Simulation summary

According to DFT-r2SCAN, Rb2Pb2O3 [I213, #199] has a volume of 24.1 Å³ per atom.

According to DFT-r2SCAN, Ni12Sn3Sb2 [I4mm, #107] has a volume of 13.8 Å³ per atom.

According to DFT-PBEsol, Ho2NiAuSb2 [P-4m2, #115] has a volume of 22.3 Å³ per atom.

According to DFT-r2SCAN, KLi3SiO4 [P1, #1] has a volume of 10.9 Å³ per atom.